LiCe4Ge4 (Pnma)
functional: r²SCAN
states at the Fermi level per eV per atom of its element (Ce 5d): 0.43
states at the Fermi level per eV per atom of its element (Ce 4f): 0.36
states at the Fermi level per eV per atom of its element (Ge 4s): 0.004
states at the Fermi level per eV per atom of its element (Ge 4p): 0.082

PrAlO3 (R-3c)
functional: r²SCAN
remark: 4f levels left out
gap slope with pressure: -6.9 meV/GPa
calculated gap slope with log volume: 1.43 eV
calculated least direct gap slope with log volume: 1.75 eV
hydrostatic bulk modulus: 206 GPa

trigonal SrNbTeO6 (P-31c)
functional: r²SCAN
permittivity at 633 nm (ε1): 0.61
permittivity at 633 nm (ε2): 5.9

C3H6N14O2 (P-1)
functional: r2SCAN+rVV10
volume: 9 Å³ per atom

BaAl4Te7 (Pc)
functional: r2SCAN+rVV10 shifted to the HSE06 gap
calculated onset above band gap: 0.32 eV
onset of direct absorption at 10 per μm: 3.27 eV
direct absorption at 589 nm: 0.00 per μm
efficiency of an ideal solar cell 0.5 μm thick by direct absorption: 8.9 %

tetragonal La5Ru2Au (I4/mcm)
functional: r²SCAN
mean Bader charge (La): 1.04 e
mean Bader charge (Ru): -1.68 e
mean Bader charge (Au): -1.86 e

tetragonal K3PtF7 (P4/mbm)
functional: r2SCAN shifted to the HSE06 gap
onset of direct absorption at 1 per μm: 4.95 eV
calculated onset above band gap: 0.07 eV
onset of direct absorption at 10 per μm: 5.22 eV
direct absorption at 589 nm: 0.00 per μm
efficiency of an ideal solar cell 0.5 μm thick by direct absorption: 0.0 %

Rb5AgBi2 (P63/mmc)
functional: r2SCAN+rVV10
mean Bader charge (Rb): 0.70 e
mean Bader charge (Ag): -0.55 e
mean Bader charge (Bi): -1.47 e